compound, space group, system, theory, work function [eV]
TiNb, P4/mmm, "(110) surface, 12.1 Å film", r2SCAN+SOC, 4.66
Zr2Co2Al, Immm, "(010) surface, 15.6 Å film", HSE, 3.97
Mg8ScPt6, "R-3, #148", "(10-11) facet, 12.3 Å film", HSE, 3.59
Y3As2Bi, "P-3m1, #164", "(10-10) facet, 10.7 Å film", r²SCAN, 3.81
V4CrCo, "P4/mmm, #123", "(110) facet, 8.2 Å film", r2SCAN+rVV10, 4.73
TiVGe, I4/mmm, "(001) surface, 13.8 Å film", r²SCAN, 3.46
BaPt2AsSb, "P21/m, #11", "(010) facet, 4.6 Å film", r²SCAN, 3.31
TaV2Fe3, "P4/mmm, #123", "(101) facet, 10.7 Å film", GGA-PBEsol, 4.02
ScRh4, "I4/m, #87", "(110) facet, 12.9 Å film", GGA-PBEsol, 4.83
Ru5PdGa6, "Immm, #71", "(001) facet, 6.4 Å film", GGA-PBEsol, 4.84
Ba2Au2SnAs, "P-6m2, #187", "(11-20) facet, 9.2 Å film", r2SCAN+SOC, 3.38
Nb2Ru6B, "Fm-3m, #225", "(111) facet, 13.6 Å film", r2SCAN+D3(BJ)-ATM, 4.99
Y2AuCuSi2, P-6m2, "(11-20) surface, 6.3 Å film", r2SCAN+SOC, 4.24
Y2PdGe, "P21/m, #11", "(001) facet, 14.5 Å film", HSE, 2.43
ZrPtSi2, "Cmcm, #63", "(001) facet, 5.9 Å film", GGA-PBEsol, 4.37
Au2AgSn4, "R-3m, #166", "(10-11) facet, 11.6 Å film", r²SCAN, 4.27